Computed values

- tetragonal Mo3B (I-4m2): DFT-r2SCAN E_f -0.3 eV per atom
- monoclinic Fe7Co3Al10 (P2/m): DFT-r2SCAN elastic shear modulus 99 GPa, Young's modulus E 242 GPa
- RbNiO2 (I-42d): r2SCAN+U D_calc 4.56 g/cm³, ΔE vs. competing phases 58 meV per atom
- orthorhombic Hf2S5 (Pmma): r2SCAN+rVV10 D_calc 5.69 g/cm³, ΔE vs. competing phases 10 meV per atom, cohesive energy (E_coh) 5.67 eV per atom
- monoclinic TiSbTe4 (P21/m): r2SCAN+rVV10 net magnetization 0.0 μB/atom
- TiSO4 (P1): r2SCAN+U+rVV10 net magnetization 0.0 μB/atom
- monoclinic NaPb3PmO5 (P21/m): DFT-r2SCAN E_f -1.9 eV per atom
- orthorhombic Na2HgGe (Cmcm): r2SCAN+rVV10 volume per atom 25 Å³ per atom
- orthorhombic Cs2BaTe2 (Ibam), (121) slab: r2SCAN+rVV10 surface energy per unit area 0.2 J m⁻²
- Be4NiO5 (Pmn21): DFT-r2SCAN volume per atom 7 Å³ per atom
- trigonal MnPd2 (P-3m1): DFT-r2SCAN site magnetic moment (max.) 4.01 μ_B, spontaneous magnetization 0.00 T, abs(P(E_F)) 0.00 %, energy by which FM order is favored over the best competing order -118 meV per magnetic atom; vs experiment: MnPd2 (orthorhombic, Pnma): ordered moment 4 μB (powder, for Mn, sample with 32 at% Mn, neutron diffraction)
- Sr2InO3I (P4/nmm): r2SCAN+rVV10 D_calc 5.52 g/cm³, ΔE vs. competing phases 30 meV per atom, cohesive energy (E_coh) 4.79 eV per atom
- rhombohedral TiSe2 (R3m), element: Mg: r2SCAN+rVV10 avg. E_bind per interstitial Mg atom 1.46 eV, average magnesium insertion voltage 0.73 V, volumetric swelling on magnesium uptake 6.5 %, magnesium atoms accommodated per host formula unit 0.33, energy of the Mg-filled structure relative to competing phases 102 meV per atom
- hexagonal Cr2GaC (P63/mmc): DFT-r2SCAN site magnetic moment (max.) 1.84 μ_B, spontaneous magnetization 0.00 T, abs(P(E_F)) 0.00 %, energy by which FM order is favored over the best competing order -102 meV per magnetic atom
- monoclinic Ca3Co2O5 (C2): r2SCAN+U volume per atom 12 Å³ per atom
- tetragonal Ba4Sc3O10 (I4/mmm): DFT-r2SCAN E_f -3.0 eV per atom